Formula & Space group & Functional & Calculated energy gap [eV] \\
\hline
TaIrAl & I4mm & DFT-LDA & 0.00 \\
Nb2MoAl9 & No. 69 & DFT (PBEsol) & 0.00 \\